Computed values

monoclinic calcium bismuth fluoride Ca2BiF (space group P2_1/c, #14), p-type conduction
functional: r2SCAN + spin-orbit coupling
remark: The undoped crystal's own electrons and holes change the coefficient by 10 μV/K or more up to 10¹⁸ per cm³ at 900 K, and the second set's often at heavier doping and lower temperature too. Those values hang on the gap, and on giving electrons and holes the same relaxation time. r2SCAN usually makes a gap too narrow
thermopower S with 1e+18 carriers/cm³ at 300 K: 433 uV/K
thermopower S with 1e+19 carriers/cm³ at 300 K: 243 uV/K
thermopower S with 1e+20 carriers/cm³ at 300 K: 85 uV/K
thermopower S with 1e+21 carriers/cm³ at 300 K: 30 uV/K

monoclinic strontium bismuth fluoride SrBiF5 (space group C2/c, #15), p-type conduction
functional: HSE06 + spin-orbit coupling
thermopower S with 1e+18 carriers/cm³ at 300 K: 628 uV/K
thermopower S with 1e+19 carriers/cm³ at 300 K: 430 uV/K
thermopower S with 1e+20 carriers/cm³ at 300 K: 232 uV/K
thermopower S with 1e+21 carriers/cm³ at 300 K: 55 uV/K

trigonal Mg2Al2Te2S3 (space group P-3m1, #164), p-type conduction
functional: r2SCAN + spin-orbit coupling
thermopower S with 1e+18 carriers/cm³ at 300 K: 415 uV/K
thermopower S with 1e+19 carriers/cm³ at 300 K: 221 uV/K
thermopower S with 1e+20 carriers/cm³ at 300 K: 77 uV/K
thermopower S with 1e+21 carriers/cm³ at 300 K: 18 uV/K

YAgP2S6 (space group P-31c), electrons
functional: r2SCAN + spin-orbit coupling
thermopower S with 1e+18 carriers/cm³ at 300 K: -670 uV/K
thermopower S with 1e+19 carriers/cm³ at 300 K: -472 uV/K
thermopower S with 1e+20 carriers/cm³ at 300 K: -272 uV/K
thermopower S with 1e+21 carriers/cm³ at 300 K: -80 uV/K

trigonal strontium magnesium copper antimonide Sr3Mg2Cu2Sb4 (space group P-3m1, #164), p-type conduction
functional: r2SCAN + spin-orbit coupling
remark: The undoped crystal's own electrons and holes change the coefficient by 10 μV/K or more up to 10¹⁸ per cm³ at 600 K and up to 10¹⁹ at 900 K, and the second set's often at heavier doping and lower temperature too. Those values hang on the gap, and on giving electrons and holes the same relaxation time. r2SCAN usually makes a gap too narrow. HSE06 gives these bands a gap of 0.60 eV
thermopower S with 1e+18 carriers/cm³ at 300 K: 313 uV/K
thermopower S with 1e+19 carriers/cm³ at 300 K: 136 uV/K
thermopower S with 1e+20 carriers/cm³ at 300 K: 47 uV/K

rhombohedral zirconium sulfide ZrS2 (space group R-3m, #166), mobile electrons
functional: r2SCAN + spin-orbit coupling
remark: The undoped crystal's own electrons and holes change the coefficient by 10 μV/K or more up to 10¹⁸ per cm³ at 900 K, and the second set's often at heavier doping and lower temperature too. Those values hang on the gap, and on giving electrons and holes the same relaxation time. r2SCAN usually makes a gap too narrow. HSE06 gives these bands a gap of 1.58 eV
thermopower S with 1e+18 carriers/cm³ at 300 K: -543 uV/K
thermopower S with 1e+19 carriers/cm³ at 300 K: -346 uV/K
thermopower S with 1e+20 carriers/cm³ at 300 K: -163 uV/K
thermopower S with 1e+21 carriers/cm³ at 300 K: -48 uV/K

wurtzite CuI (space group P6_3mc, #186), mobile electrons
functional: r2SCAN + spin-orbit coupling
thermopower S with 1e+18 carriers/cm³ at 300 K: -278 uV/K
thermopower S with 1e+19 carriers/cm³ at 300 K: -110 uV/K
thermopower S with 1e+20 carriers/cm³ at 300 K: -29 uV/K

trigonal Bi2O2S (space group P-3m1, #164), p-type conduction
functional: HSE06 + spin-orbit coupling
thermopower S with 1e+18 carriers/cm³ at 300 K: 571 uV/K
thermopower S with 1e+19 carriers/cm³ at 300 K: 374 uV/K
thermopower S with 1e+20 carriers/cm³ at 300 K: 197 uV/K
thermopower S with 1e+21 carriers/cm³ at 300 K: 92 uV/K

rhombohedral BaCO3 (space group R3m, #160), mobile electrons
functional: HSE06 + spin-orbit coupling
thermopower S with 1e+18 carriers/cm³ at 300 K: -546 uV/K
thermopower S with 1e+19 carriers/cm³ at 300 K: -349 uV/K
thermopower S with 1e+20 carriers/cm³ at 300 K: -164 uV/K
thermopower S with 1e+21 carriers/cm³ at 300 K: -40 uV/K

trigonal gallium aluminum oxide Ga2Al4O9 (space group P-3c1, #165), p-type conduction
functional: HSE06 + spin-orbit coupling
thermopower S with 1e+18 carriers/cm³ at 300 K: 730 uV/K
thermopower S with 1e+19 carriers/cm³ at 300 K: 532 uV/K
thermopower S with 1e+20 carriers/cm³ at 300 K: 336 uV/K
thermopower S with 1e+21 carriers/cm³ at 300 K: 153 uV/K

triclinic Ca3Si3O8(OH)2 (space group P-1, #2), mobile electrons
functional: HSE06 + spin-orbit coupling
thermopower S with 1e+18 carriers/cm³ at 300 K: -397 uV/K
thermopower S with 1e+19 carriers/cm³ at 300 K: -207 uV/K
thermopower S with 1e+20 carriers/cm³ at 300 K: -65 uV/K

Li2PdO2 (space group Immm), electrons
functional: r2SCAN + spin-orbit coupling
thermopower S with 1e+18 carriers/cm³ at 300 K: -587 uV/K
thermopower S with 1e+19 carriers/cm³ at 300 K: -389 uV/K
thermopower S with 1e+20 carriers/cm³ at 300 K: -201 uV/K
thermopower S with 1e+21 carriers/cm³ at 300 K: -65 uV/K

rhombohedral lithium barium magnesium silicide Li2BaMg2Si2 (space group R-3m, #166), p-type conduction
functional: r2SCAN + spin-orbit coupling
remark: The undoped crystal's own electrons and holes change the coefficient by 10 μV/K or more up to 10²⁰ per cm³ at 300 K, up to 10²⁰ at 600 K and up to 10²⁰ at 900 K, and the second set's often at heavier doping and lower temperature too. Those values, of which some even have their sign reversed, hang on the overlap, and on giving electrons and holes the same relaxation time. r2SCAN can close a real gap. HSE06 gives these bands no gap
thermopower S with 1e+18 carriers/cm³ at 300 K: -19 uV/K
thermopower S with 1e+19 carriers/cm³ at 300 K: -15 uV/K
thermopower S with 1e+20 carriers/cm³ at 300 K: 29 uV/K
thermopower S with 1e+21 carriers/cm³ at 300 K: 23 uV/K

Sr2GaSbO6 (space group Fm-3m), electrons
functional: r2SCAN + spin-orbit coupling
thermopower S with 1e+18 carriers/cm³ at 300 K: -306 uV/K
thermopower S with 1e+19 carriers/cm³ at 300 K: -130 uV/K
thermopower S with 1e+20 carriers/cm³ at 300 K: -34 uV/K

monoclinic strontium bismuth oxide SrBiO3 (space group C2/c, #15), p-type conduction
functional: r2SCAN + spin-orbit coupling
remark: The undoped crystal's own electrons and holes change the coefficient by 10 μV/K or more up to 10¹⁸ per cm³ at 600 K and up to 10¹⁹ at 900 K, and the second set's often at heavier doping and lower temperature too. Those values, of which some even have their sign reversed, hang on the gap, and on giving electrons and holes the same relaxation time. r2SCAN usually makes a gap too narrow. HSE06 gives these bands a gap of 1.29 eV
thermopower S with 1e+18 carriers/cm³ at 300 K: 675 uV/K
thermopower S with 1e+19 carriers/cm³ at 300 K: 477 uV/K
thermopower S with 1e+20 carriers/cm³ at 300 K: 279 uV/K
thermopower S with 1e+21 carriers/cm³ at 300 K: 87 uV/K

orthorhombic beryllium tin nitride BeSnN2 (space group Pna2_1, #33), p-type conduction
functional: r2SCAN + spin-orbit coupling
thermopower S with 1e+18 carriers/cm³ at 300 K: 508 uV/K
thermopower S with 1e+19 carriers/cm³ at 300 K: 313 uV/K
thermopower S with 1e+20 carriers/cm³ at 300 K: 149 uV/K
thermopower S with 1e+21 carriers/cm³ at 300 K: 74 uV/K

cubic ordered InAs0.875P0.125 (space group F-43m, #216), mobile electrons
functional: HSE06 + spin-orbit coupling
thermopower S with 1e+18 carriers/cm³ at 300 K: -105 uV/K
thermopower S with 1e+19 carriers/cm³ at 300 K: -35 uV/K

triclinic sodium titanium oxide Na4TiO4 (space group P-1, #2), p-type conduction
functional: HSE06 + spin-orbit coupling
remark: The holes are so heavy that they may hop rather than move in bands, which the calculation assumes
thermopower S with 1e+18 carriers/cm³ at 300 K: 806 uV/K
thermopower S with 1e+19 carriers/cm³ at 300 K: 608 uV/K
thermopower S with 1e+20 carriers/cm³ at 300 K: 409 uV/K
thermopower S with 1e+21 carriers/cm³ at 300 K: 213 uV/K

Pr2NCl3 (space group Ibam), electrons
functional: HSE
thermopower S with 1e+18 carriers/cm³ at 300 K: -606 uV/K
thermopower S with 1e+19 carriers/cm³ at 300 K: -409 uV/K
thermopower S with 1e+20 carriers/cm³ at 300 K: -221 uV/K
thermopower S with 1e+21 carriers/cm³ at 300 K: -74 uV/K

rhombohedral rubidium tin oxide Rb2Sn2O3 (space group R-3m, #166), mobile electrons
functional: HSE06 + spin-orbit coupling
thermopower S with 1e+18 carriers/cm³ at 300 K: -367 uV/K
thermopower S with 1e+19 carriers/cm³ at 300 K: -185 uV/K
thermopower S with 1e+20 carriers/cm³ at 300 K: -78 uV/K
thermopower S with 1e+21 carriers/cm³ at 300 K: -27 uV/K

triclinic CaZn2(PO4)2 (space group P-1, #2), p-type conduction
functional: r2SCAN + spin-orbit coupling
remark: The holes are so heavy that they may hop rather than move in bands, which the calculation assumes
thermopower S with 1e+18 carriers/cm³ at 300 K: 717 uV/K
thermopower S with 1e+19 carriers/cm³ at 300 K: 518 uV/K
thermopower S with 1e+20 carriers/cm³ at 300 K: 320 uV/K
thermopower S with 1e+21 carriers/cm³ at 300 K: 120 uV/K

monoclinic SnGe(PO4)2 (space group C2/m, #12), mobile electrons
functional: HSE06 + spin-orbit coupling
thermopower S with 1e+18 carriers/cm³ at 300 K: -469 uV/K
thermopower S with 1e+19 carriers/cm³ at 300 K: -283 uV/K
thermopower S with 1e+20 carriers/cm³ at 300 K: -162 uV/K
thermopower S with 1e+21 carriers/cm³ at 300 K: -93 uV/K

cubic perovskite CsCdF3, mobile electrons
functional: r2SCAN + spin-orbit coupling
thermopower S with 1e+18 carriers/cm³ at 300 K: -384 uV/K
thermopower S with 1e+19 carriers/cm³ at 300 K: -195 uV/K
thermopower S with 1e+20 carriers/cm³ at 300 K: -59 uV/K

hexagonal YMgTl intermetallic (space group P-62m, #189), p-type conduction
functional: HSE06 + spin-orbit coupling
thermopower S with 1e+18 carriers/cm³ at 300 K: -26 uV/K
thermopower S with 1e+19 carriers/cm³ at 300 K: -26 uV/K
thermopower S with 1e+20 carriers/cm³ at 300 K: -22 uV/K
thermopower S with 1e+21 carriers/cm³ at 300 K: 23 uV/K